Calculated properties

Ti₄CO₃ (Pm3̄m, No. 221) | MACE-MPA-0 (machine-learned potential) (remark: doubtful: the cell and its end members may not have kept one structure) | energy of mixing from TiC and TiO in the Fm-3m structure -94.20 meV/atom